crystal  space group  case  functional  mean electron mass [electron masses]
trigonal Zn4Cd2S5Se  P3m1, No. 156  -  r²SCAN  0.17
C4SeS5  Pc  at 2 GPa  vdW-DF-cx  0.79